Simulation summary

LiCrAs (P4/nmm)
functional: DFT (PBE)
magnetization M: 0.00 μB/atom

Nb2C (P-3m1)
functional: r2SCAN+rVV10
magnetization M: 0.00 μB/atom